Calculated properties

Crystal & System & Theory & Remark & Desorption energy of the gas-phase product [eV] \\
\hline
NH$_{2}$-terminated α-cristobalite SiO$_{2}$(101) at 4.9 NH$_{2}$ nm⁻² & etch step (*O)3Si(NH2) + HF(g) + H2O(g) → (*O)2SiF(NH2) + *OH + H2O(g) (HF breaking the Si-O back bond, with H2O as the proton's relay), cell area 1.63 nm² & HSE06-D3(BJ)//r2SCAN+rVV10 with a CCSD(T) cluster correction & not checked against measurements; a better way to the gas may need less; the surface is metastable, as it has a lower form & 0.60 \\